Computed values

Co(0001) (clean surface), ordered monolayer of the carboxylic acid C5H10O2 (R-COOH → RCOO* + ½ H2, R = butyl), 3.81 molecules/nm², 1 per cell
functional: r2SCAN+rVV10 on rev-vdW-DF2 geometries
remark: not checked against measurements; uncertain by about 0.2 μB
FM slab spin moment difference, coated minus uncoated: 0.4 μB per molecule

chlorinated m-HfO2(-111), Cl areal density 9.2 × 10¹⁴ cm⁻², reaction Hf(THF)2* + 4 Cl* → Hf vacancy + HfCl4(THF)2(g) at a top Hf atom (originally bonded to 4 O and 3 Cl), lateral cell area of 1.31 nm²
functional: RPBE//r2SCAN+rVV10
remark: not checked against measurements; a state may be metastable; crowded by its periodic images; includes the strain of a crowded layer; may include a rearrangement of the surface
etch product desorption energy: -0.22 eV

cyclo[C(CH2CH3)CH2CH2CH2CH2CH2]* → cyclo[C(CH2CH3)CH2CH2CH2CH2CH]* + H* on Mo(321)
functional: RPBE//rev-vdW-DF2
barrier height from the adsorbed reactant to the transition state: 0.36 eV

organosilicate glass (SiCOH) with CH3/Si = 1/3 (Si30C10O55H30 model), one CO2 molecule, at rest in the lowest-energy site of one cell, centered 2.87 Å from the nearest atom of the pristine glass, shortest contact O–H 2.83 Å
functional: r2SCAN+rVV10
remark: the glass is a bond-switching model
harmonic wavenumber ν̃ of the 7th highest guest mode in a rigid glass matrix: 60 cm^-1
harmonic wavenumber ν̃ of the 8th highest guest mode in a rigid glass matrix: 40 cm^-1

polar orthorhombic (Pca21) Hf0.5Zr0.5O2 with Er on 6.25% of the cation sites and compensating vacancies on 1.56% of the O sites, (111) film at -2% biaxial strain, one quasi-random Hf15Zr15Er2O63 cell, single domain, axis 1 the long one and 3 along the polarization as counted from fluorite
functional: DFT (LDA)
remark: not checked against measurements
elastic modulus C11: 428 GPa
elastic modulus C22: 405 GPa
elastic modulus C33: 386 GPa
elastic modulus C23: 144 GPa
elastic modulus C13: 158 GPa
elastic modulus C12: 195 GPa

gas-phase dissociative ionization e⁻ + GeMe2(NH2) → GeMe(NH2)⁺ + CH3 + 2 e⁻
functional: PBE0-D3(BJ)//ωB97X-D3(BJ)
remark: not checked against measurements
thermochemical threshold E_th(0 K): 9.60 eV

the reaction Mo(N(CH3)2)3(NH3)* → Mo(N(CH3)2)3* + NH3* on Mo/N-terminated β-Mo2N(001)
functional: harmonic transition-state theory on r2SCAN+rVV10//rev-vdW-DF2
remark: the same calculation in rev-vdW-DF2 missed its lab check on barriers; the program warned about an electronic state
log10 of the reverse rate coefficient in s⁻¹ per surface site at 300 °C, for unit coverages of the reacting species: -3.5

aluminum
functional: PBEsol + Boltzmann transport with electron-phonon scattering
resistivity due to electron-phonon scattering at 295 K: 2.35 micro-ohm cm
EMFP at 295 K (ρλ product / phonon-limited resistivity): 21.4 nm

layered hexagonal phase of AlN with a scandium cation fraction of 41.7%, constrained to stay flat, pinned to the wurtzite polymorph's (0001) surface mesh, biaxial in-plane strain of +1%, cation disorder from a single Al28Sc20N48 SQS
functional: HSE06 on r2SCAN+rVV10 geometries
remark: not checked against measurements
valence band offset (this phase's VBM minus the wurtzite film's, aligned on the anions): 1.16 eV
E_CBM − E_CBM(wurtzite film), aligned at the anions: -0.61 eV

SiF4 on OH-terminated hexagonal La2O3(0001) with 10.0 OH per square nanometre, intact molecule, surface coverage 0.83 nm^-2
functional: r2SCAN+rVV10
remark: one of several forms of this termination; the surface is metastable, as it has a lower form; a bond of the surface opens
shortest adsorbate–surface F–La distance: 2.65 Å
shortest adsorbate–surface Si–O distance: 1.63 Å
min. d(H···F), H-bond with surface O-H as the donor: 2.20 Å
largest adsorption-induced change in Si-F bond length: 0.191 Å

zeta-niobium pentoxide, C-for-Nb substitution (CNb)
functional: hybrid DFT (HSE06)
shortest C–O bond length, q = +3: 1.27 Å
magnitude of the C displacement from its lattice site for defect charge +3: 1.60 Å
shortest C–O bond length, q = -1: 1.23 Å
magnitude of the C displacement from its lattice site for defect charge -1: 1.17 Å

SiH2Cl adsorbed on Si-terminated tetragonal MoSi2(112) precovered with 14.5 F per nm², 1.24 nm² cell
functional: optB88-vdW//rev-vdW-DF2
remark: the same calculation in rev-vdW-DF2 missed its lab check on clean surfaces; the surface itself rearranges; the layer rearranges into a higher form than its reference, and a lower one may exist; an adsorbed state may be short-lived; the layer has a lower arrangement that the search missed; may include a further rebuilding of the surface
change in E_ads with respect to the pristine surface (positive = less strongly bound): 0.72 eV

fluorinated monoclinic ZrO2(-111), with 18.0 F per nm², etch step HCl(g) → Cl (on 1 Zr) + H (on 1 O) (HCl splitting its H-Cl bond, starting over Zr and O), periodic slab with a lateral area of 1.33 nm²
functional: rev-vdW-DF2//r2SCAN+rVV10
remark: not checked against measurements; the surface is metastable, as it has a lower form
adsorption energy ΔE_ads of the unreacted species (more negative = more strongly bound): -0.30 eV
energy of the product state with respect to the non-interacting reactants: 0.66 eV

the gas-phase ion-pair formation e⁻ + SiCl3(NH3) → SiCl3⁻ + NH3⁺ + e⁻
functional: PBE0-D3(BJ)//ωB97X-D3(BJ)
remark: not checked against measurements
thermochemical threshold E_th(0 K): 7.58 eV

amorphous SiO2 with 4.1 OH per nm², reaction O-H* + MoCl5 → O-MoCl4* + HCl at a full inhibitor layer of 2,2,6,6-tetramethyl-3,5-heptanedione (enol) (bound by Hthd + OH* → C11H19O2* + H2O; 1.4 per nm²), 1.45 nm² cell
functional: r2SCAN+rVV10
remark: one patch of a glass that a learned potential made; the reference layer relaxed to a lower form; the slab has a lower form
reacting H-Cl distance at the transition state: 1.54 Å
reacting Mo-O distance at the transition state: 1.86 Å
r_TS(O–H), shortest of 3 reacting contacts: 0.99 Å
TS O–H distance (reacting, longest of 3): 2.73 Å
reacting Mo-Cl distance at the transition state: 2.68 Å

Si(100)-(2×1):H,NH2 (one of each per dimer, NH2 at the same end of every dimer in a row), band of the antisymmetric Si-N stretch of NH bonded to two Si (one mode per cell) at the reacting site after the step N-H* + SiMe3(NMe2) → N-SiMe3* + HNMe2, lateral cell size 1.2 nm²
functional: rev-vdW-DF2
remark: the product may have lower forms
harmonic normal-mode frequency: 921 cm^-1

amorphous TiO2 with 4.1 OH per nm², tetrakis(dimethylamido)titanium adsorbed on a full inhibitor layer of (dimethylamino)trimethylsilane (bound by SiMe3(NMe2) + H* → SiC3H9* + C2H7N; 3.4 per nm²), 1.46 nm² cell, gas at 10 Pa
functional: transition-state theory on r2SCAN+rVV10
remark: not checked against measurements; one patch of a glass that a learned potential made; with estimated vibrations
log10(θ) at adsorption-desorption equilibrium for the intact molecule, 250 °C, reactions ignored: -9.7

amorphous InGaZnO4 of low density (5.24 g/cm³), O atom (bonded to 1 In, 1 Ga and 1 Zn at 1.78 to 2.31 Å), defect-free, quenched sample 4
functional: HSE06 on r2SCAN geometries
remark: such values missed their lab check; a learned potential made the glass
oxygen-17 quadrupolar coupling C_Q: 5.33 MHz

the gas-phase ligand exchange ReF6 + Si2H6 → ReHF5 + SiH3SiH2F
functional: PW6B95-D3(BJ)//ωB97X-D3(BJ)
remark: not checked against measurements; strong spin-orbit coupling is left out
ΔH‡(298 K) relative to separated reactants on the doublet surface: 65.0 kJ/mol

gas-phase bond fission of GaFCl2 yielding GaFCl + Cl
functional: ωB97M-V//ωB97X-D3(BJ)
remark: not checked against measurements
bond dissociation energy D_0: 4.10 eV

bare W(110), reaction MoCl5 → MoCl4* + Cl* at a full inhibitor layer of trimethoxy(propyl)silane (bound by Si(nPr)(OMe)3 → SiC5H13O2* + CH2O* + ½ H2; 2.0 per nm²), 1.48 nm² cell, gas at 10 Pa
functional: transition-state theory on optB88-vdW//r2SCAN+rVV10
remark: not checked against measurements; an unconfirmed saddle; the product can fall back, so it assumes a further step that takes 1 s; the reference layer relaxed to a lower form; with estimated vibrations
log10 of the net rate per site in s⁻¹ at 250 °C, ignoring competing reactions: -5.7
log10 of the net rate per site in s⁻¹ at 400 °C, ignoring competing reactions: -4.2
log10 of the net rate per site in s⁻¹ at 550 °C, ignoring competing reactions: -3.5

insertion channel of the gas-phase SiH2 + MoO2I2 reaction leading to MoO2(SiH2I)I
functional: ωB97X-D3(BJ)
remark: a species has a lower, rearranged form; the bond is only partly broken in the product
entropy change of the reaction at 298 K and 1 bar: -158.1 J/(mol K)
ZPE contribution to the enthalpy of reaction: 14.9 kJ/mol

bare TiN(100), (1-ethyl-1,4-cyclohexadiene)(ethylbenzene)ruthenium adsorbed on a full inhibitor layer of bis(dimethylamino)dimethylsilane (bound by SiMe2(NMe2)2 → SiC4H12N* + C2H6N*; 1.1 per nm²), 1.78 nm² cell, gas at 10 Pa
functional: transition-state theory on r2SCAN+rVV10
remark: not checked against measurements; its electronic state is in doubt; with estimated vibrations
log10(θ) at adsorption-desorption equilibrium for the intact molecule, 250 °C, reactions ignored: -8.2

Cu(100) with 5.9 Cl per nm² on its terrace, etch step *CuCl + *Cl → CuCl2(g) (the Cu is an adatom, and takes Cl from the terrace), 1.01 nm² cell
functional: RPBE//r2SCAN+rVV10
remark: not checked against measurements
kinetic barrier: 0.00 eV
barrier for the reverse step, starting from the adsorbed products: 0.43 eV

polar orthorhombic (Pca21) Hf0.5Zr0.5O2 with Ti on 6.25% of the cation sites, (111) film at +2% biaxial strain, one quasi-random Hf15Zr15Ti2O64 cell
functional: r2SCAN+rVV10
average AIM (Bader) charge of Ti: 2.36 e
average AIM (Bader) charge of Hf: 2.73 e
average AIM (Bader) charge of Zr: 2.69 e
average AIM (Bader) charge of O: -1.34 e

amorphous indium zinc oxide with an atomic In:Zn ratio of 5:1, O atom (of those within 4 Å) whose 1s level changes most at an O vacancy (charge +2)
functional: r2SCAN ΔSCF
remark: not checked against measurements; a learned potential made the glass; some sites aren't minima in HSE06; some sites include a lasting rearrangement of the glass
O 1s ΔBE spread (1σ over 8 sites): 0.31 eV

gas-phase reaction AlMe2(Me-amd) → AlMe(Me-amd) + Me, Me-amd: N,N'-dimethylacetamidinato
functional: ωB97M-V//PBE0-D3(BJ)
remark: not checked against measurements
bond dissociation enthalpy, ΔH_298: 370.6 kJ/mol
Gibbs free energy change of the reaction at 298 K and 1 bar: 323 kJ/mol
Gibbs free energy change of the reaction at 500 K and 1 bar: 289 kJ/mol
Gibbs free energy change of the reaction at 700 K and 1 bar: 256 kJ/mol

gas-phase reaction Al(N(CH3)2)2(iPr-amd) → Al(N(CH3)2)2 + iPr-amd, iPr-amd: N,N'-diisopropylacetamidinate
functional: a collision-limit estimate on PBE0-D3(BJ) with Lindemann falloff
remark: not checked against measurements
decadic logarithm of the maximum rate coefficient in s⁻¹ at 300 °C in 100 Pa of N2: -23.0

amorphous Si3N4 with 4.3 NH2 and 4.3 NH per 100 Å² of surface, reaction N-H* + MoCp2H2 → N-MoH(C5H5)2* + H2 (MoCp2H2 = bis(cyclopentadienyl)dihydridomolybdenum) at a full inhibitor layer of acetylacetone (enol) (bound by Hacac + NH2* → C5H7O2* + NH3; 3.4 per nm²), supercell area 1.16 nm², p_gas = 10 Pa
functional: transition-state theory on HSE06-D3(BJ)//r2SCAN+rVV10
remark: not checked against measurements; from a constrained structure, not a true saddle; its edge-sharing tetrahedra may be unusually reactive; its electronic state is in doubt; one patch of a glass that a learned potential made; the final products' energy is unknown; the slab has a lower form; with estimated vibrations
log10 of the net rate per site in s⁻¹ at 150 °C, ignoring competing reactions: -73.0
log10 of the net rate per site in s⁻¹ at 250 °C, ignoring competing reactions: -59.4
log10 of the net rate per site in s⁻¹ at 350 °C, ignoring competing reactions: -50.1

gas-phase ion-pair formation e⁻ + InH3(py) → InH3⁻ + pyridine⁺ + e⁻, py: pyridine
functional: r2SCAN-D4//ωB97X-D3(BJ)
remark: not checked against measurements
thermochemical threshold E_th(0 K): 9.00 eV

SiO2 on the polar faces of Al0.25Ga0.75N, Al atom (bonded to 4 N at 1.89 to 1.92 Å; 5.9 Å into the Al0.25Ga0.75N from the interface at the metal face (0001) of Al0.25Ga0.75N) in a stack
functional: hybrid DFT (HSE06)
remark: one small model of the interface
aluminum partial atomic charge (IAO scheme, ground state): 1.07 e

H-terminated 4H-SiC(0001) (one H per surface Si atom), reaction Si-H* + RuO4 → Si-(RuO4·H)*, lateral cell area: 0.98 nm²
functional: r2SCAN+rVV10
remark: on the hexagonally stacked one of this polytype's two terraces
H–O separation at the saddle point for the bond that forms: 1.47 Å
O–Si separation at the saddle point for the bond that forms: 2.76 Å
d_TS(Si–H) of the bond cleaved in the reaction: 1.62 Å
TS imaginary frequency (lower bound): 537 cm^-1